Calculated properties

At the r2SCAN on r2SCAN+rVV10 geometries level, a free-standing (001) slab of monoclinic (P21/c) ZrO2 with 6 cation layers (2×1 cell with bare faces: 1 Sn substituted for Zr, 54 Å² cell, dopants in the central layers) (remark: not checked against measurements) shows a solution energy (taking up rutile SnO2 and giving off monoclinic ZrO2) of 0.362 eV per Sn and a size of the change in the vacuum-level discontinuity caused by doping of 0.20 eV.